Calculated properties

PtZn7 in Fm-3m, cubic
functional: WC
density of states within about 0.4 eV of the Fermi level: 0.249 states/eV per atom

Hf2Ta2C3N in Pmmm, orthorhombic, neutral tantalum vacancy defect (Vac(Ta)), 32-atom supercell
functional: GGA-PBEsol
density of states within about 0.4 eV of the Fermi level: 0.225 states/eV per atom

NiPt in C2/m, monoclinic, neutral platinum vacancy defect (Vac(Pt)) (next to 8 Ni and 4 Pt), 32-atom supercell
functional: HSE
remark: doubtful: the run may have ended in a false, metastable or unconverged electronic or spin state
density of states within about 0.4 eV of the Fermi level: 0.346 states/eV per atom
spin polarisation near the Fermi level: -23.18 %
net spin moment of the cell: 20.04 μB
largest spin moment on one atom: 1.380 μB

TiCu9In2 in C2/m, monoclinic, neutral indium vacancy defect (Vac(In)), 36-atom supercell
functional: GGA-PBEsol
density of states within about 0.4 eV of the Fermi level: 0.534 states/eV per atom

YScPt2 in P21/m, monoclinic, silver substitutional on platinum (Ag(Pt)) (10-fold site), substituted fraction x = 1/16
functional: GGA-PBEsol
density of states within about 0.4 eV of the Fermi level: 0.541 states/eV per atom

Ba2TiRuO6 in I4/mmm, tetragonal
functional: rev-vdW-DF2
density of states within about 0.4 eV of the Fermi level: 0.314 states/eV per atom
spin polarisation near the Fermi level: -43.98 %
largest spin moment on one atom: 1.349 μB

Hf2MnB2 in P4/mbm, tetragonal, rhenium substitutional on manganese (Re(Mn)), substituted fraction x = 1/6
functional: optB88-vdW
density of states within about 0.4 eV of the Fermi level: 0.406 states/eV per atom

CrN in I4/mmm, tetragonal, lead substitutional on chromium (Pb(Cr)), substituted fraction x = 1/16
functional: GGA-PBEsol
density of states within about 0.4 eV of the Fermi level: 0.637 states/eV per atom
spin polarisation near the Fermi level: 6.78 %
net spin moment of the cell: 2.654 μB
largest spin moment on one atom: 2.124 μB

rock-salt ScSe, iodine substitutional on selenium (I(Se)), substituted fraction x = 1/16
functional: HSE
density of states within about 0.4 eV of the Fermi level: 0.507 states/eV per atom

Ca2Cu3ZnGe4 in P-4m2, tetragonal, neutral interstitial boron atom (B(i)), 30-atom supercell
functional: HSE
density of states within about 0.4 eV of the Fermi level: 0.269 states/eV per atom

SrMoNiP2 in I-4m2, tetragonal, neutral strontium vacancy defect (Vac(Sr)), 25-atom supercell
functional: HISS
density of states within about 0.4 eV of the Fermi level: 0.379 states/eV per atom

Li2Ni13Au5 in I-4, tetragonal, pair in the far arrangement
functional: r²SCAN
density of states within about 0.4 eV of the Fermi level: 0.944 states/eV per atom
spin polarisation near the Fermi level: -67.17 %
net spin moment of the cell: 8.548 μB
largest spin moment on one atom: 0.723 μB

Hf3MnN in Cmcm, neutral N vacancy, 30-atom cell
functional: optPBE-vdW
density of states within about 0.4 eV of the Fermi level: 0.841 states/eV per atom

Sr2TaO4 in I4/mmm, tetragonal
functional: N12
density of states within about 0.4 eV of the Fermi level: 0.350 states/eV per atom

NbMnAs in P-62m, hexagonal
functional: GGA-PBEsol
remark: not the ground state
density of states within about 0.4 eV of the Fermi level: 0.781 states/eV per atom
spin polarisation near the Fermi level: 6.20 %
largest spin moment on one atom: 1.395 μB

H-phase Ti2AlC, lead substitutional on aluminum (Pb(Al)), dopant: Pb, 5.56%
functional: TM
density of states within about 0.4 eV of the Fermi level: 0.392 states/eV per atom